Computed values

| crystal | symmetry | system | functional | remark | result | expt. |
|---|---|---|---|---|---|---|
| trigonal Ir$_2$Rh(0001) surface | P-3m1, No. 164 | 6.6 Å film | r2SCAN meta-GGA | - | electron work function 5.40 eV | - |
| trigonal SrInGeH | P3m1, No. 156 | neutral Va$_{\mathrm{Sr}}$ defect, 36-atom cell | r2SCAN+D3(BJ)-ATM | doubtful: the moment doesn't fit the electron count, so bands are partly filled on this k-mesh | net μ$_{spin}$ per cell 0.750 Bohr magnetons; max. atomic spin moment m$_s$ 0.087 Bohr magnetons | - |
| PdAuSb2 | P-3m1 | (10-10) surface, 11.1 Å film | r2SCAN+SOC | doubtful | DOS within ~0.2 eV of E$_F$ 0.457 states/eV per atom | - |
| rhombohedral Sr$_3$Ni$_3$Ga$_4$ | R3m, No. 160 | - | DFT (PBEsol) | without LO-TO splitting | highest Γ-point phonon frequency 289 1/cm | - |
| cubic calcium hexafluorozirconate(001) surface | Fm-3m, No. 225 | 4.3 Å film | HSE06 hybrid DFT | - | calculated direct band gap 8.142 eV | - |
| monoclinic HfZrTi$_2$S$_8$ | P2/m, No. 10 | - | rev-vdW-DF2 | - | threshold energy for strong absorption (10 per micrometer) 1.094 eV; 589 nm reflectivity 47.96 %; refractive index n (λ = 589 nm) 2.914; imaginary part of the refractive index at 589 nm 2.660; refractive index n (λ = 193 nm) 1.800; imaginary part of the refractive index at 193 nm 1.771 | - |
| Pb5Se2Te3 | Immm | (100) surface, 6.7 Å film | CHGNet 0.3.0 (machine-learned potential) | doubtful: the cells may differ in a second way, such as a distortion that only some of them made, so their differences needn't come from the stated change | surface formation energy 0.20 J m⁻² | - |
| tetragonal MgLa$_2$Sn$_8$ | P4/mmm, No. 123 | - | optB88-vdW | - | DOS within ~0.4 eV of E$_F$ 0.540 states/eV per atom | - |
| hexagonal Ti$_6$FeGe$_2$ | P-62m, No. 189 | - | HSE06 hybrid DFT | - | DOS within ~0.4 eV of E$_F$ 0.684 states/eV per atom | - |
| BaTi2HfO6 | Pmn21 | Rb substituting for Ba, 1 in 4 | SevenNet-0+D3(BJ) (machine-learned potential) | - | substitutional energy 1.43 eV | - |
| hexagonal BaCaNi$_4$Ge$_2$ | P-6m2, No. 187 | - | HSE06 hybrid DFT | - | DOS within ~0.4 eV of E$_F$ 0.445 states/eV per atom | - |
| triclinic niobium pentoxide | P-1, No. 2 | Co$_{\mathrm{Nb}}$ defect, 1 in 8 | r2SCAN meta-GGA | - | lattice parameter a 3.791 Å; b-axis length 3.973 Å; length of lattice vector c 6.682 Å; avg. dopant–NN distance (6 neighbors) 1.913 Å; relative change in volume per atom -1.724 % | - |
| CaScPt2Al | I-4m2 | (100) surface, 12.5 Å film | r2SCAN meta-GGA | - | average nearest-neighbor distance 2.657 Å; slab thickness between the outermost nuclei 10.72 Å; min. internuclear distance 2.456 Å | - |
| monoclinic strontium selenite(100) surface | P2$_1$/m, No. 11 | 8.4 Å film | DFT-LDA | doubtful: it includes the strain energy of another functional's geometry | surface formation energy 0.72 J m⁻² | - |
| cubic Ca2Sn | Fm-3m | As substituting for Sn, 1 in 8 | r2SCAN meta-GGA | doubtful: the moment doesn't fit the electron count, so bands are partly filled on this k-mesh | net μ$_{spin}$ per cell 0.778 Bohr magnetons; max. atomic spin moment m$_s$ 0.020 Bohr magnetons | - |
| monoclinic TiGeSi$_2$O$_8$ | Pm, No. 6 | - | HSE06 hybrid DFT | - | calculated maximum gap around the Fermi energy 2.997 eV; calculated HOMO-LUMO energy gap ΔE$_{HL}$ 2.997 eV | - |
| hexagonal NbMoSe$_2$Te$_2$ | P-6m2, No. 187 | Ta$_{\mathrm{Nb}}$ defect, 1 in 4 | r2SCAN+rVV10 | doubtful: the cells may differ in a second way, such as a distortion that only some of them made, so their differences needn't come from the stated change | substitutional energy 0.12 eV | - |
| SnC2N4 | Pn-3m | - | HSE06 hybrid DFT | - | median optical transition energy 8.874 eV | - |
| monoclinic Sc$_3$PTe | P2$_1$/m, No. 11 | - | r2SCAN+SOC | - | DOS within ~0.2 eV of E$_F$ 0.782 states/eV per atom | - |
| orthorhombic UBN | Cmcm, No. 63 | - | PBEsol+SOC | - | DOS within ~0.2 eV of E$_F$ 1.585 states/eV per atom | - |
| orthorhombic WRuCu$_2$Al$_6$ | Amm2, No. 38 | - | DFT (PBEsol) | - | calculated E$_g$ 0.00 eV | - |
| Co2PdSi2 | P4/mbm | (100) surface, 6.6 Å film | PBEsol+DMFT | - | maximum long-time d-shell magnetic moment in the paramagnetic phase 0.568 Bohr magnetons; maximum short-time (τ = 0) d-shell moment 1.484 Bohr magnetons; mass enhancement factor 1.762 | - |
| monoclinic Cu$_3$AgIn$_4$Te$_8$ | Cm, No. 8 | - | DFT (PBEsol) | - | DOS within ~0.4 eV of E$_F$ 0.130 states/eV per atom; alloy formation enthalpy from the Pmn21 parent compounds AgInTe$_2$ and CuInTe$_2$ 1.732 meV per atom | - |
| rhombohedral ferric oxide(10-11) surface | R-3c, No. 167 | 7.8 Å film | DFT (PBEsol) | - | electron work function 5.24 eV | Fe2O3 (γ, spinel type, Fd-3m): work function 3.9 eV |